Simulation summary

According to r2SCAN+rVV10, Si,Ce-codoped polar orthorhombic ZrO2 (Pca2₁) with 3.12% Si and 3.12% Ce on the cation sites (zero external stress, one Zr30SiCeO64 SQS supercell, one domain, index 1 for the long axis and 3 for the polar axis, pointing along P relative to fluorite) has a clamped-ion piezoelectric stress constant e33 of 0.62 C/m2, an e33 (internal-strain contribution) of -2.50 C/m2 and an elastic stiffness coefficient C33, clamped-ion contribution of 428 GPa. According to r2SCAN+rVV10, orthorhombic Pca2_1 HfO2:Ca (3.12% of cation sites) with compensating vacancies on 1.56% and additional uncompensated vacancies on 1.56% of the O sites (zero external stress, one Hf31CaO62 SQS supercell, one domain, index 1 for the long axis and 3 for the polar axis, pointing along P relative to fluorite) has a clamped-ion piezoelectric stress constant e33 of 0.57 C/m2, an e33 (internal-strain contribution) of -1.96 C/m2 and an elastic stiffness coefficient C33, clamped-ion contribution of 438 GPa. At the r2SCAN+rVV10 level, Ca,Ta-codoped polar orthorhombic Hf0.5Zr0.5O2 (Pca2₁) with 3.12% Ca and 6.25% Ta on the cation sites (zero external stress, one Zr15Hf14Ta2CaO64 SQS supercell, one domain, index 1 for the long axis and 3 for the polar axis, pointing along P relative to fluorite) shows a clamped-ion piezoelectric stress constant e33 of 0.64 C/m2, an e33 (internal-strain contribution) of -2.11 C/m2 and an elastic stiffness coefficient C33, clamped-ion contribution of 437 GPa. According to r2SCAN+rVV10, polar o-Hf0.75Zr0.25O2 with 6.25% of the cations replaced by Ge (zero external stress, one Hf23Zr7Ge2O64 SQS supercell, one domain, index 1 for the long axis and 3 for the polar axis, pointing along P relative to fluorite) has a clamped-ion piezoelectric stress constant e33 of 0.57 C/m2, an e33 (internal-strain contribution) of -2.34 C/m2 and an elastic stiffness coefficient C33, clamped-ion contribution of 454 GPa.